Within BLYP, BaFe2C2 (I4/mmm) is found to have an average DOS within approximately ±0.2 eV of the Fermi level of 0.680 states/eV per atom.

Within MVS, ZnSnSbBi (R3m, no. 160) is found to have an average DOS within approximately ±0.2 eV of the Fermi level of 0.075 states/eV per atom.

Within hybrid DFT (HSE06), L12 Ni3Pt is found to have an average DOS within approximately ±0.2 eV of the Fermi level of 0.424 states/eV per atom, a spin polarization P close to the Fermi level of -30.72 % and a largest atomic spin magnetic moment of 0.968 μB.

Within MS1, NiF3 (Pm-3m, no. 221) (lattice parameters set to TiF3 values) (remark: doubtful) is found to have an average DOS within approximately ±0.2 eV of the Fermi level of 0.180 states/eV per atom and a largest atomic spin magnetic moment of 1.214 μB.

Within r²SCAN+rVV10, TaTi3Se6Te2 (P2/m, no. 10) (lattice parameters set to Hf3TaSe6Te2 values) (remark: without LO-TO splitting) is found to have a highest phonon wavenumber at q = 0 (without LO–TO splitting) of 280 cm⁻¹.

Within DFT (r2SCAN), AgCu2SbTe4 (I-42m) (at 2 GPa) (remark: without LO-TO splitting) is found to have a highest phonon wavenumber at q = 0 (without LO–TO splitting) of 185 cm⁻¹.

Hg3BeTe4 (P-43m, no. 215) was studied in DFT (r2SCAN), where its calculated density equals 7.321 g/cc, its avg. NN distance rNN equals 2.620 Å, its lattice constant a equals 6.335 Å and its average Be-site bond length (4 nearest neighbors) equals 2.490 Å.

Within DFT (PBEsol), CsCl2 (I4/mmm, no. 139) (under uniaxial strain of -0.5% in the [100] direction) is found to have a calculated VBM–CBM gap of 2.52 eV.

SICl (P1, no. 1) was studied in HSE06+D3, where its average volume per atom equals 37.4 A^3/atom.

Within vdW-DF-cx, Al4S4TeSe (Cm, no. 8) ((100)-plane biaxial strain: -4.5%) is found to have a calculated VBM–CBM gap of 0.41 eV.

AlYF6 (Fm-3m, no. 225) ((001)-plane biaxial strain: -1.5%) was studied in DFT (PBEsol), where its static dielectric constant ε0 equals 5.4.

Within hybrid DFT (HSE06), SrPtAgGe2 (I-4m2) is found to have a lowest Γ-point phonon frequency excluding acoustic modes (imaginary reported as negative) of 35.15 cm⁻¹.

Within AK13, Ga3In2As2Sb3 (Imm2, no. 44) is found to have a mh* (harmonic average over directions) of 0.074 m_e.

ZnTe (Pnma, no. 62) was studied in DFT (PBEsol) (remark: doubtful: the cell may not be fully relaxed), where its static dielectric constant ε0 equals 9.9. As measured, ZnTe (F-43m) has a static permittivity of 10 (298 K, unclamped).

Within DFT (r2SCAN), Pd10TaZr (C2/m, no. 12) is found to have a calculated density of 11.99 g/cc, an avg. NN distance rNN of 2.735 Å, a lattice constant a of 7.968 Å, a b lattice parameter of 7.970 Å, a lattice constant c of 6.160 Å and a lattice parameter β (conventional cell) of 108.9 degrees.

Sc2TeSe3 (P1) was studied in hybrid DFT (HSE06), where its calculated VBM–CBM gap equals 0.73 eV.

Ga2AlZr6N3 (C2/m, no. 12) was studied in LDA (VWN), where its average DOS within approximately ±0.4 eV of the Fermi level equals 0.379 states/eV per atom.

Sn2MgS2Se (I4/mmm, no. 139) (lattice parameters set to MgPb2S2Se values) was studied in WC, where its calculated minimum vertical band gap equals 0.676 eV.

Y2PS (C2/m, no. 12) was studied in DFT (r2SCAN), where its lattice constant a equals 6.863 Å, its b lattice parameter equals 3.966 Å, its lattice constant c equals 6.883 Å, its calculated density equals 4.528 g/cc, its avg. NN distance rNN equals 2.788 Å and its mean interatomic distance between sulfur and its 6 nearest neighbouring atoms equals 2.841 Å.

Within vdW-DF3-opt2, BaCa2Mg (Fm-3m) is found to have a ΔEf of 0.00 eV per atom.

MnBa2O3 (Immm, no. 71) (lattice parameters set to Sr2MnO3 values) was studied in HSEsol, where its magnetization M equals 0.52 μB per atom.

Within rVV10, TaO2 (P-3m1) is found to have an average DOS within approximately ±0.2 eV of the Fermi level of 0.772 states/eV per atom and a mean magnitude of the group velocity on the Fermi surface of 2.899 10⁵ m/s.

KP3 (I4/mcm, no. 140) was studied in M06-SX, where its calculated minimum vertical band gap equals 1.994 eV.

Within DFT (PBEsol), In2SrBa2P4 (C2/m, no. 12) is found to have a speed of sound (shear waves, polycrystal) of 2.245 km/s and a Debye characteristic temperature from elastic data of 247.4 K.

Within PET-MAD-S 1.6 (machine-learned potential), Mg3Cd3Se5Te (P3m1, no. 156) is found to have a ΔEf of -1.05 eV per atom.

Se2Br (C2/m, no. 12) (lattice parameters set to Se2Cl values) was studied in PET-MAD-S 1.6+D3(BJ) (machine-learned potential) (remark: without LO-TO splitting), where its highest phonon wavenumber at q = 0 (without LO–TO splitting) equals 251 cm⁻¹.

CuAlS2 (P63/mmc) was studied in DFT (PBEsol), where its lowest Γ-point phonon frequency excluding acoustic modes (imaginary reported as negative) equals 22.43 cm⁻¹, its relative permittivity εr (electronic contribution, averaged over directions) equals 7.085 and its directionally averaged long-wavelength refractive index equals 2.662. Measurements on CuAlS2 (chalcopyrite, I-42d) find a refractive index of 2.4.

Sn2Co (I4/mcm, no. 140) (under uniaxial strain of +1.2% in the [100] direction) was studied in PET-OMat-S (machine-learned potential), where its ΔE vs. the undeformed cell equals 1.363 meV per atom and its axial stress under uniaxial loading (tensile positive) equals 1.912 GPa.

Within hybrid DFT (HSE06), TaCrBa2O6 (Fm-3m, no. 225) (remark: not the ground state) is found to have a highest Gamma-point phonon wavenumber of the calculated cell of 813.8 cm⁻¹ and a largest atomic spin magnetic moment of 2.609 μB.

Within DFT (r2SCAN), NbLa2KO6 (C2/m, no. 12) ((010)-plane biaxial strain: -1.5%) is found to have an average volume per atom of 15.5 A^3/atom.

Within vdW-DF-C09, MgRbSbI6 (P312, no. 149) (remark: doubtful: it relaxed to a cell whose proportions differ from the given one's by over 8%) is found to have an average volume per atom of 42.6 A^3/atom.

Within DFT (r2SCAN), TiAlC2 (P4/mmm) (on the lattice of HfAlC2) is found to have an average DOS within approximately ±0.2 eV of the Fermi level of 0.550 states/eV per atom and a mean magnitude of the group velocity on the Fermi surface of 4.381 10⁵ m/s.